compound; system; method; remark; result
a-InGaZnO₄ (cooling rate 270 K/ps); Zn atom (bonded to 4 O at 1.91 to 1.95 Å), defect-free, melt-quenched sample 3; HSE06 on r2SCAN geometries; "such values missed their lab check; a learned potential made the glass"; quadrupole coupling C_Q of ⁶⁷Zn 13.0 MHz
amorphous InGaZnO_x (In/Ga/Zn molar ratio 1/3/6); "O atom (bonded to 1 In, 1 Ga and 2 Zn; 3.04 Å from the defect) at interstitial H (charge +1; as a hydroxyl; nearest metals Zn at 2.5 Å, Zn at 2.7 Å, In at 2.7 Å, Zn at 2.7 Å and Ga at 2.8 Å)"; HSE06 on r2SCAN geometries; "such values missed their lab check; a learned potential made the glass; includes a lasting rearrangement of the glass; the sign means little, as η is near 1"; quadrupole coupling C_Q of ¹⁷O 2.71 MHz
Pca2₁ ZrO₂ with 3.12% Ba on cation sites, compensated by vacancies on 1.56% of O sites; (111) film, -3% biaxial strain, one Zr₃₁BaO₆₃ SQS; r2SCAN+rVV10; not checked against measurements; calculated band gap (counting any defect levels) 4.2 eV
sapphire (Al₂O₃); Si_Al center, charge state +1, free-carrier scattering neglected, defect concentration 1 × 10²⁰ cm⁻³, directionally averaged; HSE06 (partly with r2SCAN force constants) + T-matrix and Boltzmann transport; "the same calculation in r2SCAN missed its lab check on dopants that give free carriers; the defect's scattering is probably a little low"; "lattice thermal conductivity at 300 K (free paths limited by boundaries to 20 nm) 12.3 W/(m K); lattice thermal conductivity at 300 K (free paths limited by boundaries to 100 nm) 20.6 W/(m K); lattice thermal conductivity at 300 K (free paths limited by boundaries to 1000 nm) 30.5 W/(m K)"